Computed values

Within HSE06, A15 Cr3Rh [Pm-3n] (+1% biaxial strain in the (001) plane) is found to have a V/N of 12.1 Å^3/atom.
Within LDA, Ba2TiSnS6 [P4mm, no. 99] ((001) biaxial strain, ε = -2.4%) (remark: doubtful: it relaxed to a cell whose proportions differ from the given one's by over 8%) is found to have a V/N of 23.6 Å^3/atom.
Within MACE-MPA-0 (machine-learned potential), Ge7S5Se2 [C2/m, no. 12] is found to have a ΔHf of -0.20 eV atom⁻¹.
MoW6Al [P4/mmm, no. 123] was studied in MACE-MPA-0 (machine-learned potential) (remark: without LO-TO splitting), where its highest Γ-point phonon frequency equals 296 cm^-1.
Within r²SCAN, Mn4CuC2As [P-6m2, no. 187] is found to have a B0 of 136 GPa.
ordered Ag2Si0.5Ge0.5S3 [Cm, no. 8] (under an applied pressure of 8 GPa) was studied in N12-SX, where its calculated VBM–CBM gap equals 1.66 eV.
Rb2NiBr5 [I4mm, no. 107] was studied in LDA, where its magnetization M equals 0.12 Bohr magnetons per atom.
YRh2B2C [I4/mmm, no. 139] (under an applied pressure of 20 GPa) was studied in r²SCAN, where its ΔV/V equals -7.597 %.